Calculated properties

[binary-encounter-Bethe (BEB) theory on G0W0 levels//ωB97X-D3(BJ)] gaseous Sn(O)Me, name: methyloxotin (remark: this method missed its lab check): peak total electron-impact ionization cross section = 9.18 Å²
[r2SCAN+rVV10//rev-vdW-DF2] the reaction Mo(CH2CHCHCH2)3* → Mo(CH2CHCHCH2)2(CH2CHCCH2)* + H* on Mo(110) precovered with 9.1 CO per nm², 1.75 nm² cell (remark: the same calculation in rev-vdW-DF2 missed its lab check on clean surfaces' barriers; it binds differently on the clean surface): energy of the transition state less that on the clean surface, both relative to the gas = 6.10 eV
[hybrid DFT (HSE06)] luzonite Ga3AlAs4 (P-43m), interstitial P, an ordered alloy (remark: a lower state may be missing; a charge may not be stable; this method missed its lab check on levels): zero phonon line (hole capture at charge 0) = 0.85 eV, relaxation energy (hole capture at charge 0) = 0.87 eV, mean phonon energy (hole capture at charge 0) = 12 meV, lower bound on the Huang Rhys factor (hole capture at charge 0) = 74.2, classical barrier to nonradiative capture (hole capture at charge 0) = 0.00 eV
[r2SCAN+rVV10] unsupported 6-cation-layer HfO2 (001) slab cleaved from the tetragonal P42/nmc phase, both surfaces with 1 × (2 Cl in place of one O) per 25 Å² cell each, indexed to a 3.6 Å × 3.6 Å × 5.2 Å cell (remark: not checked against measurements; it may have no barrier to the lower form; only metastable; the k-mesh can miss a band edge): electron affinity (from the bulk band edge, mean of both faces) = 4.08 eV
[PBEsol + spin-orbit coupling + Landauer transport] C at the Σ3 (112)[1-10] symmetric tilt grain boundary in fcc Ir, interstitial, 2.76 solute atoms per nm² (remark: the same calculation in r2SCAN missed its lab check on pure metals' clean boundaries; may not be converged): specific resistance added to the clean boundary's = -0.022 fΩ m², specific resistance = 0.580 fΩ m², mean electron reflection probability = 52.4 %, Landauer conductance per area = 0.9038 ×10¹⁵ S/m²
[DFT (r2SCAN)] amorphous InGaZnO4, O atom (bonded to 1 In, 1 Ga and 2 Zn; 3.96 Å from the defect) at interstitial H (charge -1; as a hydroxyl; nearest metals Ga at 2.6 Å, Ga at 2.7 Å, In at 2.9 Å, Ga at 3.0 Å and Ga at 3.4 Å) (remark: not checked against measurements; a learned potential made the glass; metals trap two of the electrons, and in HSE06 such forms are almost never as stable as charge +1; includes a lasting rearrangement of the glass; without the cell's charged background, about 0.2 eV higher per unit of positive charge; with the core hole its sign may differ): initial-state O 1s binding-energy shift (relative to its element's mean in the defect-free film) = 0.00 eV, initial-state O 1s binding-energy shift (relative to the same atom without the defect) = 0.18 eV
[G₀W₀@r2SCAN + r2SCAN+rVV10 relaxation energies] GeAsSe (Pnna), interstitial P (remark: a lower state may be missing; the guest may have taken a host atom's site; a charge may not be stable; not converged with the cell's size; not checked against measurements): transition level above valence band (+1/0) = 0.99 eV
[RPBE] InN (P6_3mc), wurtzite, (10-10)[-12-10] shear, all other stress components relaxed: true shear stress (at 21% shear strain) = 8.56 GPa, true shear stress (at 24.5% shear strain) = 8.95 GPa, true shear stress (at 28% shear strain) = 8.88 GPa, true shear stress (at 31.5% shear strain) = 8.11 GPa
[optB86b-vdW on r2SCAN geometries] AuAl2 (Fm-3m), substitutional beryllium impurity at the gold site (remark: not checked against measurements): solution energy (against bulk Be and bulk Au) = 1.65 eV
[RPBE ΔSCF on r2SCAN+rVV10 geometries] bare Co(0001), surface Co atom (bonded to 9 Co, and to O of the adsorbate; 0.2 Å above the adsorbate-free surface's top heavy atom; one of 2 alike) beside intact adsorbed O3, coverage 1.19 per nm² (remark: its calibration, in a metal, may not carry over; at best metastable, as a reacted form is lower; about the mean of a spin-split line): core-level Co 2p3/2 binding energy (from the Fermi level, calibrated to one measured line) = 778.37 eV
[hybrid DFT (HSE06)] zinc substituting for hafnium near the interface of amorphous HfO2 on amorphous InGaZnO4, z = 2.6 Å into a-HfO2 (z = 0 at interface 2), bonding neighbors: 6 O (remark: one site in one model): net spin moment (charge state +2) = 0.00 μB, length of the Zn atom's shortest bond, to O (charge state +2) = 1.879 Å, intrinsic atomic orbital (IAO) charge of the Zn atom (charge state +2) = 1.52 e
[LAK on r2SCAN geometries] amorphous In-Ga-Zn oxide (In:Ga:Zn = 1:3:2), Ga atom (bonded to 6 O; to 5 O without the defect; 2.44 Å from the defect) at interstitial H (charge -1; as a hydroxyl; nearest metals Zn at 2.4 Å, Ga at 2.4 Å, In at 2.7 Å, Zn at 2.8 Å and Zn at 2.8 Å) (remark: such values missed their lab check; a learned potential made the glass; metals trap two of the electrons, and in HSE06 such forms are almost never as stable as charge +1; the sign means little, as η is near 1): quadrupole coupling C_Q of ⁷¹Ga = 15.7 MHz